Computed values

Formula & Space group & Functional & Remark & Result \\
\hline
triclinic InZn3CuS5 & P1 & r2SCAN & signs depend on the cell's orientation & Pockels coefficient r11 -1.48 pm/V; Pockels coefficient r21 0.68 pm/V; Pockels coefficient r31 0.68 pm/V; Pockels coefficient r42 0.66 pm/V; Pockels coefficient r53 0.65 pm/V; Pockels coefficient r23 0.62 pm/V \\
rhombohedral sodium niobate & R3c & r2SCAN & signs depend on the cell's orientation & Pockels coefficient r33 34.3 pm/V; Pockels coefficient r51 26.9 pm/V; Pockels coefficient r13 16.1 pm/V; Pockels coefficient r22 10.5 pm/V \\
triclinic BaSiB2Se6 & P1 & r2SCAN & signs depend on the cell's orientation & Pockels coefficient r63 -0.25 pm/V; Pockels coefficient r41 -0.23 pm/V; Pockels coefficient r43 -0.21 pm/V; Pockels coefficient r32 -0.18 pm/V; Pockels coefficient r52 -0.18 pm/V; Pockels coefficient r23 0.12 pm/V \\
monoclinic C4H14Cl2NO8Sm & P21 & r2SCAN and r2SCAN+rVV10 & signs depend on the cell's orientation & Pockels coefficient r22 -0.95 pm/V; Pockels coefficient r61 0.71 pm/V; Pockels coefficient r63 0.46 pm/V; Pockels coefficient r43 -0.33 pm/V; Pockels coefficient r32 0.30 pm/V; Pockels coefficient r52 0.22 pm/V \\
orthorhombic ZnAgPS4 & Pna21 & r2SCAN & signs depend on the cell's orientation & Pockels coefficient r33 -3.25 pm/V; Pockels coefficient r51 2.02 pm/V; Pockels coefficient r23 1.72 pm/V; Pockels coefficient r13 1.71 pm/V; Pockels coefficient r42 1.59 pm/V \\
hexagonal SnCuLa3S7 & P63 & r2SCAN & signs depend on the cell's orientation & Pockels coefficient r33 1.24 pm/V; Pockels coefficient r13 -0.52 pm/V; Pockels coefficient r51 0.41 pm/V; Pockels coefficient r41 -0.19 pm/V \\
MgHg2Se2S & Cmc21 & r2SCAN and r2SCAN+rVV10 & signs depend on the cell's orientation & Pockels coefficient r33 -11.8 pm/V; Pockels coefficient r23 5.95 pm/V; Pockels coefficient r42 4.94 pm/V; Pockels coefficient r13 4.55 pm/V; Pockels coefficient r51 3.72 pm/V \\
MoSe2 & P-6m2 & r2SCAN and r2SCAN+rVV10 & signs depend on the cell's orientation & Pockels coefficient r22 -0.01 pm/V \\
Ca2Al2SiO7 & P21 & r2SCAN & signs depend on the cell's orientation & Pockels coefficient r22 -0.12 pm/V; Pockels coefficient r61 -0.05 pm/V \\
monoclinic ordered Hg0.5Zn0.5S & Cm & r2SCAN & signs depend on the cell's orientation & Pockels coefficient r51 -3.30 pm/V; Pockels coefficient r53 3.25 pm/V; Pockels coefficient r33 -3.00 pm/V; Pockels coefficient r13 -1.65 pm/V \\
cubic HfOSe & P213 & r2SCAN & signs depend on the cell's orientation & Pockels coefficient r41 -2.73 pm/V \\
Be2Ge2AsP3 & C2 & r2SCAN & signs depend on the cell's orientation & Pockels coefficient r12 -0.87 pm/V; Pockels coefficient r61 -0.83 pm/V; Pockels coefficient r41 0.83 pm/V; Pockels coefficient r43 0.75 pm/V; Pockels coefficient r52 0.74 pm/V; Pockels coefficient r32 0.71 pm/V \\
Ag2HgSiSeS3 & Cm & r2SCAN & signs depend on the cell's orientation & Pockels coefficient r11 -7.98 pm/V; Pockels coefficient r42 6.93 pm/V; Pockels coefficient r13 -6.14 pm/V; Pockels coefficient r23 5.56 pm/V; Pockels coefficient r51 -5.32 pm/V; Pockels coefficient r31 -2.98 pm/V \\
tetragonal Ca4AsPO & I4mm & r2SCAN & signs depend on the cell's orientation & Pockels coefficient r13 1.39 pm/V; Pockels coefficient r51 0.20 pm/V; Pockels coefficient r33 -0.08 pm/V \\
monoclinic ordered Cd0.5Zn0.5Te & Cm & r2SCAN and r2SCAN+rVV10 & signs depend on the cell's orientation & Pockels coefficient r11 -4.77 pm/V; Pockels coefficient r42 4.10 pm/V; Pockels coefficient r23 3.89 pm/V; Pockels coefficient r31 2.88 pm/V; Pockels coefficient r53 2.84 pm/V; Pockels coefficient r33 -2.38 pm/V \\
tetragonal ordered In0.5Al0.5N & I-42d & r2SCAN & signs depend on the cell's orientation & Pockels coefficient r41 0.76 pm/V; Pockels coefficient r63 0.65 pm/V \\
tetragonal copper thiophosphate & I-42m & r2SCAN & signs depend on the cell's orientation & Pockels coefficient r41 1.46 pm/V; Pockels coefficient r63 1.12 pm/V \\
rhombohedral MoAg3O3F3 & R3 & r2SCAN & signs depend on the cell's orientation & Pockels coefficient r33 6.87 pm/V; Pockels coefficient r22 2.62 pm/V; Pockels coefficient r13 1.70 pm/V; Pockels coefficient r51 -1.17 pm/V; Pockels coefficient r41 1.09 pm/V; Pockels coefficient r11 0.25 pm/V \\
monoclinic MgCu2SiSe3S & Cm & r2SCAN & signs depend on the cell's orientation & Pockels coefficient r53 0.10 pm/V; Pockels coefficient r11 -0.09 pm/V; Pockels coefficient r31 0.07 pm/V; Pockels coefficient r21 0.02 pm/V \\
rhombohedral ordered Mg0.5Zn0.5Te & R3m & r2SCAN and r2SCAN+rVV10 & signs depend on the cell's orientation & Pockels coefficient r33 -2.84 pm/V; Pockels coefficient r22 2.57 pm/V; Pockels coefficient r13 1.70 pm/V; Pockels coefficient r51 1.49 pm/V \\
Pb3TiO5 & P21 & r2SCAN & signs depend on the cell's orientation & Pockels coefficient r61 0.14 pm/V; Pockels coefficient r52 -0.08 pm/V \\
triclinic SnAg2BaSe3S & P1 & r2SCAN and r2SCAN+rVV10 & signs depend on the cell's orientation & Pockels coefficient r43 4.67 pm/V; Pockels coefficient r11 -4.02 pm/V; Pockels coefficient r53 3.60 pm/V; Pockels coefficient r22 -2.53 pm/V; Pockels coefficient r32 2.40 pm/V; Pockels coefficient r23 -2.16 pm/V \\
monoclinic In2Te2Se & Cc & r2SCAN and r2SCAN+rVV10 & signs depend on the cell's orientation & Pockels coefficient r33 -15.9 pm/V; Pockels coefficient r23 5.85 pm/V; Pockels coefficient r21 -5.24 pm/V; Pockels coefficient r62 -4.83 pm/V; Pockels coefficient r13 4.35 pm/V; Pockels coefficient r11 2.46 pm/V \\
orthorhombic Te2SeO7 & Pmn21 & r2SCAN and r2SCAN+rVV10 & signs depend on the cell's orientation & Pockels coefficient r33 6.20 pm/V; Pockels coefficient r51 4.99 pm/V; Pockels coefficient r23 -1.85 pm/V; Pockels coefficient r13 1.22 pm/V; Pockels coefficient r42 -1.11 pm/V \\